Simulation summary

[r2SCAN on r2SCAN+rVV10 geometries] Ir(111), with a quarter layer of O in fcc hollows (2×2), intact adsorbed SiH2I2, coverage 0.98 per nm² (remark: at best metastable, as a reacted form is lower): post-adsorption work function φ = 6.08 eV
[r2SCAN on r2SCAN+rVV10 geometries] adsorbate-free Ru (0001) facet, adsorbed product of the step TiCl3* → TiCl2* + Cl* (earlier: TiCl4 dissociates at its bond to Cl), coverage 0.99 per nm² (remark: the product may have lower forms): post-adsorption work function φ = 4.74 eV
[r2SCAN on r2SCAN+rVV10 geometries] bare, unpassivated (001) surface of the C54 polymorph of TiSi2, reacted GaMe3 (split into C2H6Ga (on Si and Ti) and CH3 (on Si and Ti)), coverage 0.64 per nm² (remark: the thin slab distorts; the surface is metastable, as it has a lower form; other products may be lower): post-adsorption work function φ = 3.47 eV
[r2SCAN on r2SCAN+rVV10 geometries] bare Mo(110), intact adsorbed AlMe2(OiPr), coverage 0.89 per nm² (remark: at best metastable, as a reacted form is lower): post-adsorption work function φ = 3.90 eV
[r2SCAN on r2SCAN+rVV10 geometries] clean c-TaN(100) with a distorted structure, reacted SiH2Cl2 (split into ClH2Si (on Ta) and Cl (on Ta)), coverage 0.65 per nm² (remark: the thin slab distorts; the surface is metastable, as it has a lower form; other products may be lower): post-adsorption work function φ = 3.92 eV
[r2SCAN on r2SCAN+rVV10 geometries] pristine NiAl(110), intact adsorbed AlMe2(OiPr), coverage 1.08 per nm²: post-adsorption work function φ = 4.42 eV
[r2SCAN on r2SCAN+rVV10 geometries] pristine (010) facet of Pnma NiSi (smallest lattice constant b), reacted AlMe2(OiPr) (split into C4H10AlO (on Ni and Si) and CH3 (on Si)), coverage 0.44 per nm² (remark: the thin slab distorts; the surface is metastable, as it has a lower form; other products may be lower): post-adsorption work function φ = 4.28 eV
[r2SCAN on r2SCAN+rVV10 geometries] clean Si-Co-Si trilayer-terminated CoSi2(111), intact adsorbed SiMe3(NMe2), coverage 0.91 per nm²: post-adsorption work function φ = 3.76 eV
[r2SCAN on r2SCAN+rVV10 geometries] adsorbate-free Cu (111) facet, intact adsorbed CF, coverage 1.14 per nm²: post-adsorption work function φ = 4.97 eV
[r2SCAN on r2SCAN+rVV10 geometries] pristine TiN(100), reacted H2O2 (split into 2 × OH (on Ti)), coverage 0.86 per nm² (remark: other products may be lower): post-adsorption work function φ = 3.29 eV
[r2SCAN on r2SCAN+rVV10 geometries] bare Rh(111), reacted RuO4 (split into O3Ru (on Rh) and O (on Rh)), coverage 1.01 per nm² (remark: other products may be lower): post-adsorption work function φ = 5.70 eV
[r2SCAN on r2SCAN+rVV10 geometries] adsorbate-free W (110) facet, reacted HfCp2Cl2 (split into C10H9ClHf (on W), H (on W) and Cl (on W)), coverage 0.88 per nm² (remark: other products may be lower): post-adsorption work function φ = 3.26 eV